Simulation summary

With rev-vdW-DF2, we obtain for the band of the rock of CH3 bonded to Si (the 2nd highest in wavenumber of 3 such; one mode per cell) at the reacting site before the step O-H* + O-SiMe2(NMe2)* → (O)2SiMe2* + HNMe2 (earlier: SiMe2(NMe2)2 binds at O-H and loses NMe2 as HNMe2) on amorphous InGaZnO4 with 6.9 OH per nm² (1.2 nm² cell) (remark: such values missed their lab check in r2SCAN+rVV10; one small patch, and a learned potential made the glass) a harmonic vibrational frequency of 728 cm⁻¹.
With r2SCAN, we obtain for a C interstitial in diamond (C) (charge -2, Cs symmetry, atom: the defect's C, with 4 C as neighbours) (remark: the structure may be metastable in r2SCAN) an Einstein frequency along the stiffest axis (all other atoms fixed) of 1381 cm⁻¹, a ν̃_E (intermediate-stiffness axis, all other atoms fixed) of 1186 cm⁻¹ and a lowest principal Einstein frequency of the atom with the rest of the lattice held fixed of 948 cm⁻¹.
Calculations on a surface Mo atom (bonded to 10 Mo, and to 2 C of the adsorbate; 0.1 Å above the adsorbate-free surface's top heavy atom; one of 3 alike) beside the adsorbed product of the step CoCp2 → Co(C5H5)* + C5H5* on clean Mo(110) (coverage 0.89 × 10¹⁴ cm⁻²) with r2SCAN ΔSCF on r2SCAN+rVV10 geometries (remark: its lab check passed, but had no case like this; the product may have lower forms) yield a Mo 3d5/2 core-level binding energy relative to E<sub>F</sub> (calibrated against one experimental peak) of 227.83 eV, a Mo 3d5/2 relative binding energy (substrate line set to zero) of -0.06 eV, an initial-state contribution to the Mo 3d5/2 core-level shift relative to the substrate peak of 0.06 eV and a Mo 3d5/2 final-state shift vs. the substrate line of -0.12 eV.
Calculations on Ag diffusion by exchange with a vacancy in orthorhombic SiTi (space group No. 62) (replacing silicon, paired with a silicon vacancy, with b < c < a) with PBEsol on r2SCAN geometries (remark: not checked against measurements; an upper bound; activation energies built on it missed their lab check) yield a diffusion barrier along [100] of 2.89 eV, an E<sub>m</sub> (3D), upper bound of 2.97 eV and a highest transition-state energy among the impurity hops, referenced to the ground-state impurity–vacancy complex of 2.48 eV.
Calculations on Mg replacing Ga paired with a Ga vacancy in wurtzite GaN (total magnetic moment 2 μB for q = -2 and 1 μB for q = -3) with HSE06 (remark: the pair isn't bound at some charges; such values missed their lab check) yield a lattice relaxation energy in charge state -2, starting from the relaxed structure of charge state -3 of 0.56 eV, an electron–phonon coupling strength (Huang–Rhys factor) in charge state -2, from the geometry of charge state -3 of 13, an effective phonon frequency ħΩ for charge state -2 in the -2/-3 configuration coordinate diagram of 35 meV, a lattice relaxation energy in charge state -3, starting from the relaxed structure of charge state -2 of 0.65 eV, an electron–phonon coupling strength (Huang–Rhys factor) in charge state -3, from the geometry of charge state -2 of 15 and an effective phonon frequency ħΩ for charge state -3 in the -2/-3 configuration coordinate diagram of 39 meV.
With r2SCAN+rVV10, we obtain for the GaSe-type In<sub>2</sub>SeTe bilayer (upper layer Te-In-In-Se, lower layer Se-In-In-Te, from the bottom) sliding from AbbA BccB to AbbA CaaC stacking (stacking listed bottom to top, anions in uppercase) (remark: not checked against measurements) a shear domain wall energy (Frenkel-Kontorova model) of 0.630 eV/nm, a γ<sub>DW</sub> (tensile, Frenkel-Kontorova) of 1.047 eV/nm and a tensile domain wall width (Frenkel-Kontorova model) of 6.20 nm.
With r2SCAN+rVV10, we obtain for a C atom (in C9H15Pt; bonded to 3 H and Pt; 5.7 Å above the adsorbate-free surface's top heavy atom) of the adsorbed product of the step Pt(MeCp)Me3 → C9H15Pt* + H* (Pt(MeCp)Me3 dissociates at a C-H bond of the ring's methyl) on bare Pt(111) (coverage 0.94 per nm²) (remark: the program warned about the relaxation's electronic state; the product may have lower forms) a r(C-H) of 1.09 Å and a r(C-Pt) of 2.05 Å.
With rev-vdW-DF2, we obtain for Ti(CH<sub>3</sub>NCH<sub>2</sub>)(N(CH<sub>3</sub>)<sub>2</sub>)3* on Si/Ti-terminated Ti<sub>5</sub>Si<sub>3</sub>(0001) (remark: this method missed its lab check; the program warned about an electronic state; some starts fell apart, so it may be short-lived) a formation energy taking Ti(s), CH<sub>4</sub>(g), NH<sub>3</sub>(g) and H<sub>2</sub>(g) as the reference states of 2.76 eV.